- hexagonal CuSrGe (P6_3/mmc): r2SCAN net spin moment 0.00 μ_B/atom
- orthorhombic Pd2MnF6 (Aea2): r2SCAN+U energy of the lowest non-ferromagnetic order relative to the ferromagnetic state -71 meV per magnetic atom